Computed values

| formula | symmetry | case | functional | long-wave refractive index by independent particles | long-wave birefringence by independent particles |
|---|---|---|---|---|---|
| CdZn₂O₃ | Imm2, #44 | gap: HSE06, wavelength: 589, thickness: 500 | r2SCAN+rVV10 with independent particles and HSE06's gap, at long wavelengths | 2.12 | 0.021 |
| Tl₃PaF₈ | Pm3̄m, #221 | gap: HSE06, wavelength: 589, thickness: 500 | r2SCAN with independent particles and HSE06's gap, at long wavelengths | 1.77 | 0.000 |